Calculated properties

Crystal & Symmetry & Theory & Perceptual lightness L* & a* value & Yellowness (b*) & C*_ab \\
\hline
tetragonal BaPt2GeSi & P4/nmm, #129 & DFT-r2SCAN & 82 & -3 & 9 & 10 \\
rhombohedral Ca3HfTa3N8 & R-3m, #166 & DFT-r2SCAN & 56 & -1 & -14 & 14 \\
cubic NaIr4P12 & Im-3, #204 & DFT-r2SCAN & 66 & 0.00 & -6 & 6 \\
orthorhombic LaPt5Ge2 & Immm, #71 & DFT-r2SCAN & 78 & 0.00 & 3 & 3 \\
tetragonal Ba2Pt4In3Ge & P-4m2, #115 & DFT-r2SCAN & 82 & 0.00 & 15 & 15 \\
hexagonal Ho2Ni12P7 & P-6, #174 & DFT-r2SCAN & 73 & 1 & 6 & 6 \\
Ba3Ag2Si2 & C2/m & DFT-r2SCAN & 73 & -4 & 8 & 9 \\
ScMgAg2 & P4/mmm & DFT-r2SCAN & 78 & -2 & 5 & 5 \\
tetragonal La2Ge2Bi & P4/mbm, #127 & r2SCAN+rVV10 & 79 & -1 & 4 & 4 \\
orthorhombic CaPdAu & Imma, #74 & DFT-r2SCAN & 83 & 3 & 4 & 6 \\
rhombohedral Ni3Ga2 & R-3m, #166 & DFT-r2SCAN & 73 & 6 & 10 & 12 \\
orthorhombic LaPt2In & Amm2, #38 & DFT-r2SCAN & 76 & 0.00 & 1 & 1 \\
hexagonal ScSe & P6_3/mmc, #194 & DFT-r2SCAN & 66 & 8 & 41 & 42 \\
ErNb6Sn5 & R-3m & DFT-r2SCAN & 75 & 1 & 1 & 2 \\
cubic CaYMgAl & F-43m, #216 & DFT-r2SCAN & 78 & 3 & 0.00 & 3 \\
orthorhombic Cr5Ir & Cmmm, #65 & DFT-r2SCAN & 77 & 2 & 1 & 3 \\
tetragonal Ca2Ni3PdAs4 & P-4m2, #115 & DFT-r2SCAN & 76 & 5 & 20 & 21 \\
tetragonal PrRh2Ge2 & I4/mmm, #139 & DFT-r2SCAN & 73 & 4 & 3 & 5 \\
Ni4Zn5 & I4/mmm & DFT-r2SCAN & 77 & 0.00 & 7 & 7 \\
tetragonal Sr2MnCrO6 & P4/mmm, #123 & r2SCAN+U & 56 & -1 & -5 & 5 \\
tetragonal PdCu4 & P4_2/m, #84 & DFT-r2SCAN & 84 & 1 & 5 & 5 \\
tetragonal ordered ScPt2Ga0.5Al0.5 & P4/mmm, #123 & DFT-r2SCAN & 77 & 15 & 26 & 30 \\
orthorhombic Ba2AlBi2 & Ibam, #72 & r2SCAN+rVV10 & 67 & 2 & -5 & 6 \\
SrCaCu10 & Pmmm & DFT-r2SCAN & 83 & 0.00 & 6 & 6 \\
Zr3ZnN & Cmcm & DFT-r2SCAN & 77 & 1 & 8 & 8 \\
tetragonal FeRhPt6 & P4/mmm, #123 & DFT-r2SCAN & 87 & 0.00 & 0.00 & 1 \\
tetragonal CaRhPtGa2 & P4/nmm, #129 & DFT-r2SCAN & 84 & -1 & 6 & 7 \\
tetragonal NiZn2 & P4/mmm, #123 & DFT-r2SCAN & 79 & -1 & 15 & 15 \\
tetragonal Zr5Ru3 & P4/mmm, #123 & DFT-r2SCAN & 79 & -1 & -1 & 2 \\
tetragonal MgNiPdZn & I-4m2, #119 & DFT-r2SCAN & 81 & 0.00 & 0.00 & 0.00 \\
tetragonal NbWMo14 & P4/mmm, #123 & DFT-r2SCAN & 82 & 0.00 & 0.00 & 0.00 \\
orthorhombic YZr2Ga & Cmcm, #63 & DFT-r2SCAN & 75 & 7 & -2 & 7 \\